DFT results

- Si3CGe2 (space group Cm, #8), biaxially strained by -1% in the (010) plane: DFT-r2SCAN density of states within about 0.4 eV of the Fermi level 0.112 states/eV per atom
- Mo3VSe4Te4 (space group Cm, #8): rev-vdW-DF2 density of states within about 0.4 eV of the Fermi level 0.464 states/eV per atom
- WMn3O8 (space group C2/m, #12): DFT-r2SCAN density of states within about 0.4 eV of the Fermi level 0.195 states/eV per atom, spin polarisation near the Fermi level 37.52 %, largest spin moment on one atom 3.500 μB
- WGeSi (space group Cm, #8), ε_[001] = +1.6%, uniaxial: DFT-r2SCAN density of states within about 0.4 eV of the Fermi level 0.160 states/eV per atom
- Ca3LaGe8 (space group P-4m2): revTPSS density of states within about 0.4 eV of the Fermi level 0.321 states/eV per atom
- LuCo6Ge6 (space group P6/mmm): DFT-PBEsol density of states within about 0.4 eV of the Fermi level 0.691 states/eV per atom
- Ti2SSe2Te (space group P3m1): DFT (LDA) density of states within about 0.4 eV of the Fermi level 0.620 states/eV per atom
- MnSe2 (space group Pa-3, #205): SCAN density of states within about 0.4 eV of the Fermi level 0.536 states/eV per atom, spin polarisation near the Fermi level -9.10 %, largest spin moment on one atom 3.282 μB; vs lab value: MnSe2 (pyrite, Pa-3): ordered moment = 5 μB (for Mn)
- CoCu7In4 (space group P-3m1, #164): AM05 density of states within about 0.4 eV of the Fermi level 0.389 states/eV per atom
- VW2MoSi8 (space group P2/m): DFT (LDA) density of states within about 0.4 eV of the Fermi level 0.253 states/eV per atom
- Ca2TaO4 (space group Cmce), on the lattice of Ca2RuO4: rSCAN density of states within about 0.4 eV of the Fermi level 0.317 states/eV per atom
- β-MoTe2, ε_[010] = +1%, uniaxial: rev-vdW-DF2 density of states within about 0.4 eV of the Fermi level 0.387 states/eV per atom, energy relative to the unstrained cell 0.576 meV/atom, uniaxial stress, positive in tension 0.882 GPa
- ZrTi5N6 (space group C2/m, #12), ε_[100] = +2.4%, uniaxial: DFT-PBE density of states within about 0.4 eV of the Fermi level 0.426 states/eV per atom, energy relative to the unstrained cell 6.947 meV/atom, uniaxial stress, positive in tension 9.252 GPa
- TaW3Se8 (space group Pmm2, #25), biaxially strained by +3% in the (010) plane: PBE+D3(BJ) (remark: doubtful) density of states within about 0.4 eV of the Fermi level 0.249 states/eV per atom
- L12 NiPt3: AM05 density of states within about 0.4 eV of the Fermi level 1.510 states/eV per atom, largest spin moment on one atom 0.841 μB
- orthorhombic PdSi: DFT-r2SCAN density of states within about 0.4 eV of the Fermi level 0.258 states/eV per atom
- FeMnPtNi (space group Pmmm), +3% biaxial strain in the (001) plane: DFT-PBEsol density of states within about 0.4 eV of the Fermi level 0.926 states/eV per atom, largest spin moment on one atom 3.213 μB, energy relative to the unstrained cell 15.81 meV/atom, mean in-plane stress, positive in tension 6.440 GPa
- Pd2Se3S (space group P21, #4), biaxially strained by -0.75% in the (001) plane: optB88-vdW (remark: doubtful) density of states within about 0.4 eV of the Fermi level 0.226 states/eV per atom
- Pt2SSe3 (space group P21/m): DFT-PBE density of states within about 0.4 eV of the Fermi level 0.226 states/eV per atom
- Ru5Si3 (space group Pbam, #55), ε_[001] = +2.4%, uniaxial: DFT-PBE density of states within about 0.4 eV of the Fermi level 0.709 states/eV per atom
- La2YTi3O9 (space group P4/mmm, #123): DFT (LDA) density of states within about 0.4 eV of the Fermi level 0.351 states/eV per atom
- HfVSe4 (space group Pc): SCAN density of states within about 0.4 eV of the Fermi level 0.256 states/eV per atom, spin polarisation near the Fermi level 65.83 %, largest spin moment on one atom 1.631 μB
- MoNbTi2O8 (space group C2/m): DFT-PBEsol density of states within about 0.4 eV of the Fermi level 0.436 states/eV per atom, spin polarisation near the Fermi level 21.08 %, largest spin moment on one atom 0.695 μB
- HfTi4Se10 (space group P-3m1): DFT-PBE density of states within about 0.4 eV of the Fermi level 0.296 states/eV per atom
- Co3NiFe8 (space group Pm-3m): revPBE density of states within about 0.4 eV of the Fermi level 0.814 states/eV per atom, spin polarisation near the Fermi level -60.52 %, largest spin moment on one atom 2.730 μB
- Zr2S3Te (space group Pmn21, #31), biaxially strained by -3% in the (010) plane: rev-vdW-DF2 (remark: doubtful) density of states within about 0.4 eV of the Fermi level 0.415 states/eV per atom
- YMg2 (space group P63/mmc, #194): DFT (LDA) density of states within about 0.4 eV of the Fermi level 1.107 states/eV per atom
- VTaO4 (space group I41md, #109), biaxially strained by -1% in the (001) plane: DFT (LDA) density of states within about 0.4 eV of the Fermi level 0.384 states/eV per atom, spin polarisation near the Fermi level 86.54 %, largest spin moment on one atom 1.696 μB
- TiCoRu3Si10 (space group R3m, #160): AM05 density of states within about 0.4 eV of the Fermi level 0.420 states/eV per atom
- VTaNbC3 (space group Cm, #8): r2SCAN+rVV10 density of states within about 0.4 eV of the Fermi level 0.420 states/eV per atom
- ZrPt3Se8 (space group C2/m, #12), ε_[001] = +1.5%, uniaxial: PBE+D3(BJ) density of states within about 0.4 eV of the Fermi level 0.261 states/eV per atom, energy relative to the unstrained cell 1.231 meV/atom, uniaxial stress, positive in tension 1.169 GPa
- VTa2NbO8 (space group Cmm2): DFT (LDA) density of states within about 0.4 eV of the Fermi level 0.460 states/eV per atom, spin polarisation near the Fermi level 23.18 %, largest spin moment on one atom 1.944 μB